Within DFT (r2SCAN), a Ga atom (bonded to 4 O; 2.07 Å from the defect) at an O vacancy (charge +2; the missing O was bonded to 3 In and 1 Ga; nearest metals Ga at 2.1 Å, In at 2.3 Å, In at 2.6 Å, In at 2.6 Å and Ga at 3.3 Å) in amorphous InGaZnO4 of low density (5.53 g/cm³) (remark: such values missed their lab check; a learned potential made the glass; includes a lasting rearrangement of the glass) is found to have a ⁷¹Ga quadrupole coupling constant (C_Q) of 23.7 MHz and a quadrupolar asymmetry parameter ηQ of 0.80.
A Ga atom (bonded to 4 O; 3.65 Å from the defect) at interstitial H (charge -1; as H on metal; nearest metals Ga at 1.6 Å, Zn at 2.5 Å, Ga at 2.7 Å, In at 2.9 Å and In at 3.3 Å) in amorphous In-Ga-Zn oxide (In:Ga:Zn = 1:4:1) was studied in HSE06 on r2SCAN geometries (remark: such values missed their lab check; a learned potential made the glass; usually not the lowest form at this charge; the sign means little, as η is near 1), where its ⁷¹Ga quadrupole coupling constant (C_Q) equals -7.2 MHz.
A Ga atom (bonded to 4 O; 3.32 Å from the defect) at an O vacancy holding two H (charge +2; as one H on metal and a hydroxyl; the missing O was bonded to 2 Ga and 1 Zn; nearest metals Ga at 1.9 Å, Ga at 2.0 Å, Zn at 2.9 Å, Ga at 3.3 Å and Ga at 3.3 Å) in amorphous In-Ga-Zn oxide (In:Ga:Zn = 1:3:2) was studied in HSE06 on r2SCAN geometries (remark: such values missed their lab check; a learned potential made the glass), where its ⁷¹Ga quadrupole coupling constant (C_Q) equals 22.9 MHz.
A Ga atom (bonded to 4 O; 2.75 Å from the defect) at interstitial H (charge -1; as H on metal; nearest metals In at 1.9 Å, In at 2.0 Å, Ga at 2.8 Å, Ga at 3.2 Å and In at 3.4 Å) in non-crystalline In-Ga oxide of metal composition In:Ga = 3:1 was studied in DFT (r2SCAN) (remark: such values missed their lab check; a learned potential made the glass; usually not the lowest form at this charge), where its ⁷¹Ga quadrupole coupling constant (C_Q) equals 14.4 MHz and its quadrupolar asymmetry parameter ηQ equals 0.82.
Within r2SCAN with semicore states, a Ga atom (bonded to 5 O at 1.88 to 2.01 Å) (the highest in coupling of 3 such) in Ga2O3 in the amorphous state (defect-free, quenched sample 3) (remark: such values missed their lab check; a learned potential made the glass) is found to have a ⁷¹Ga quadrupole coupling constant (C_Q) of 20.0 MHz.
A Ga atom (bonded to 5 O; to 4 O without the defect; 3.65 Å from the defect) at an O vacancy (charge +2; the missing O was bonded to 1 In and 2 Ga; nearest metals Ga at 2.0 Å, In at 2.1 Å, Ga at 2.3 Å, Zn at 2.7 Å and In at 3.4 Å) in amorphous In-Ga-Zn-O (In:Ga:Zn = 3:1:1) was studied in HSE06 on r2SCAN geometries (remark: such values missed their lab check; a learned potential made the glass), where its ⁷¹Ga quadrupole coupling constant (C_Q) equals 17.4 MHz.
Within r2SCAN with semicore states, a Ga atom (bonded to 5 O at 1.91 to 1.99 Å) in amorphous In-Ga-Zn-O (In:Ga:Zn = 2:1:2) (defect-free, quenched sample 1) (remark: such values missed their lab check; a learned potential made the glass) is found to have a ⁷¹Ga quadrupole coupling constant (C_Q) of 11.3 MHz.
Within DFT (r2SCAN), a Ga atom (bonded to 4 O; 3.29 Å from the defect) at an O vacancy holding one H (charge -1; as H on metal; the missing O was bonded to 4 In; nearest metals In at 1.7 Å, In at 2.2 Å, In at 2.3 Å, In at 2.6 Å and In at 3.7 Å) in amorphous In-Ga-Zn-O (In:Ga:Zn = 5:1:6) (remark: such values missed their lab check; a learned potential made the glass; it may ionize in a larger cell; metals trap two of the electrons, and in HSE06 such forms are almost never as stable as charge +1) is found to have a ⁷¹Ga quadrupole coupling constant (C_Q) of 13.8 MHz and a quadrupolar asymmetry parameter ηQ of 0.11.
A Ga atom (bonded to 5 O at 1.88 to 2.04 Å) (the lower in coupling of 2 such) in amorphous In-Ga-Zn-O (In:Ga:Zn = 1:2:1) (defect-free, quenched sample 4) was studied in r2SCAN with semicore states (remark: such values missed their lab check; a learned potential made the glass), where its ⁷¹Ga quadrupole coupling constant (C_Q) equals -11.8 MHz.
A Ga atom (bonded to 4 O at 1.81 to 1.85 Å) in non-crystalline Ga-Zn oxide of metal composition Ga:Zn = 1:1 (defect-free, quenched sample 1) was studied in r2SCAN with semicore states (remark: such values missed their lab check; a learned potential made the glass), where its ⁷¹Ga quadrupole coupling constant (C_Q) equals -3.6 MHz.
Within DFT (r2SCAN), a Ga atom (bonded to 4 O at 1.81 to 1.89 Å) in amorphous In-Ga-Zn-O (In:Ga:Zn = 3:2:1) (defect-free, quenched sample 1) (remark: such values missed their lab check; a learned potential made the glass) is found to have a ⁷¹Ga quadrupole coupling constant (C_Q) of -14.2 MHz and a quadrupolar asymmetry parameter ηQ of 0.45.
Within DFT (r2SCAN), a Ga atom (bonded to 4 O; 3.94 Å from the defect) at an O vacancy holding two H (charge +2; as one H on metal and a hydroxyl; the missing O was bonded to 3 In and 1 Ga; nearest metals In at 2.2 Å, In at 2.2 Å, In at 2.3 Å, Ga at 2.4 Å and In at 3.1 Å) in amorphous In-Ga-Zn-O (In:Ga:Zn = 4:1:1) (remark: such values missed their lab check; a learned potential made the glass) is found to have a ⁷¹Ga quadrupole coupling constant (C_Q) of 12.9 MHz and a quadrupolar asymmetry parameter ηQ of 0.73.
A Ga atom (bonded to 4 O; to 5 O without the defect; 2.01 Å from the defect) at an O vacancy (charge 0; the missing O was bonded to 1 In, 1 Ga and 1 Zn; nearest metals In at 1.9 Å, Zn at 2.0 Å, Ga at 2.0 Å, Zn at 3.2 Å and Zn at 3.3 Å) in amorphous In-Ga-Zn-O (In:Ga:Zn = 1:1:4) was studied in HSE06 on r2SCAN geometries (remark: such values missed their lab check; a learned potential made the glass; it may ionize in a larger cell), where its ⁷¹Ga quadrupole coupling constant (C_Q) equals -12.5 MHz.
A Ga atom (bonded to 4 O; 3.73 Å from the defect) at an O vacancy holding one H (charge +1; as H on metal; the missing O was bonded to 2 Ga and 1 Zn; nearest metals Ga at 1.8 Å, Zn at 1.9 Å, Zn at 2.5 Å, Ga at 3.2 Å and Zn at 3.6 Å) in amorphous Ga-Zn oxide (Ga:Zn = 1:2) was studied in LAK on r2SCAN geometries (remark: such values missed their lab check; a learned potential made the glass; includes a lasting rearrangement of the glass), where its ⁷¹Ga quadrupole coupling constant (C_Q) equals 11.5 MHz.
A Ga atom (bonded to 4 O; 2.98 Å from the defect) at interstitial H (charge +1; as a hydroxyl; nearest metals Zn at 2.4 Å, In at 2.7 Å, Ga at 2.8 Å, In at 2.8 Å and Zn at 3.0 Å) in amorphous In-Ga-Zn-O (In:Ga:Zn = 5:1:3) was studied in DFT (r2SCAN) (remark: such values missed their lab check; a learned potential made the glass), where its ⁷¹Ga quadrupole coupling constant (C_Q) equals -13.0 MHz and its quadrupolar asymmetry parameter ηQ equals 0.37.
A Ga atom (bonded to 4 O; 3.99 Å from the defect) at interstitial H (charge +1; as a hydroxyl; nearest metals Zn at 2.5 Å, Zn at 2.5 Å, Zn at 2.5 Å, In at 2.6 Å and Zn at 3.1 Å) in amorphous In-Ga-Zn oxide (In:Ga:Zn = 1:3:6) was studied in HSE06 on r2SCAN geometries (remark: such values missed their lab check; a learned potential made the glass; the sign means little, as η is near 1), where its ⁷¹Ga quadrupole coupling constant (C_Q) equals -18.9 MHz.